First-principles data

Q: What does r2SCAN give for trigonal Sr$_3$Au$_2$Zn$_2$P$_4$ in P$\bar{3}$m1?
A: The imaginary part of the interband dielectric function at 3 eV is 11 and the imaginary part of the interband dielectric function at 5 eV is 8.2.

Q: What does r2SCAN give for cubic CuCo$_5$Se$_8$ in F$\bar{4}$3m?
A: The calculated band gap E$_g$ of the nonmetallic spin channel is 0.38 eV.